First-principles data

[r2SCAN] Ag₂Zn₃ (space group R3̄m): CIELAB lightness L* = 90, a* (CIELAB colour) = 2, b* (CIELAB color) = -1, C* = 2
[r2SCAN] YIrP (space group P213): CIELAB lightness L* = 76, a* (CIELAB colour) = -1, b* (CIELAB color) = -3, C* = 3
[r2SCAN] Sc₂PtSn (space group P2₁/m): CIELAB lightness L* = 77, a* (CIELAB colour) = 1, b* (CIELAB color) = 7, C* = 7
[r2SCAN] Y₂CuAg (space group P4/mmm): CIELAB lightness L* = 71, a* (CIELAB colour) = 3, b* (CIELAB color) = 6, C* = 7
[r²SCAN+rVV10] K₃SnAs₃ (space group Cm): CIELAB lightness L* = 61, a* (CIELAB colour) = -2, b* (CIELAB color) = -5, C* = 6
[r2SCAN] Sc₂CuGa₉ (space group P4/mmm): CIELAB lightness L* = 89, a* (CIELAB colour) = 0.00, b* (CIELAB color) = 1, C* = 1
[r2SCAN] Y₆Ga₂S₃ (space group C2/m): CIELAB lightness L* = 70, a* (CIELAB colour) = 1, b* (CIELAB color) = 6, C* = 7
[r2SCAN] Y₃Pd₂CuAl₃ (space group P6̄2m): CIELAB lightness L* = 78, a* (CIELAB colour) = 0.00, b* (CIELAB color) = 2, C* = 2
[r2SCAN] Ni₃PtSi₂ (space group P4mm): CIELAB lightness L* = 77, a* (CIELAB colour) = 0.00, b* (CIELAB color) = 3, C* = 3
[r2SCAN] LaTc₂Si₂B (space group P4/mmm): CIELAB lightness L* = 74, a* (CIELAB colour) = 2, b* (CIELAB color) = 10, C* = 10
[r2SCAN] Zr₄Cu (space group I4/m): CIELAB lightness L* = 79, a* (CIELAB colour) = 2, b* (CIELAB color) = -1, C* = 2
[r2SCAN] Ti₂ON (space group P4/mmm): CIELAB lightness L* = 94, a* (CIELAB colour) = 0.00, b* (CIELAB color) = 8, C* = 8
[r2SCAN] Ni3Cu (space group P63/mmc): CIELAB lightness L* = 85, a* (CIELAB colour) = -1, b* (CIELAB color) = 4, C* = 4
[r2SCAN] V3WCr (space group C2/m): CIELAB lightness L* = 80, a* (CIELAB colour) = 0.00, b* (CIELAB color) = 2, C* = 2
[r2SCAN] Nb₂PdPt₉ (space group P4/mmm): CIELAB lightness L* = 84, a* (CIELAB colour) = 1, b* (CIELAB color) = 1, C* = 2
[r2SCAN] Ti₅Si₂Sb₂ (space group Cmce): CIELAB lightness L* = 72, a* (CIELAB colour) = 1, b* (CIELAB color) = 0.00, C* = 1